Compound & Case & Theory & Remark & In 1s binding energy shift in the initial-state approximation, relative to the In mean in the pristine film [eV] & ΔE_B(In 1s, initial state) with respect to the same site in the defect-free cell [eV] \\
\hline
amorphous InGaZnO4 of low density (4.75 g/cm³) & In atom (bonded to 4 O; 3.98 Å from the defect) at interstitial H (charge +1; as a hydroxyl; nearest metals Zn at 2.4 Å, Ga at 2.5 Å, Zn at 2.7 Å, Zn at 3.3 Å and Zn at 3.3 Å) & r²SCAN & not checked against measurements; a learned potential made the glass; includes a lasting rearrangement of the glass; without the cell's charged background, about 0.2 eV higher per unit of positive charge; with the core hole its sign may differ & -0.03 & 0.35 \\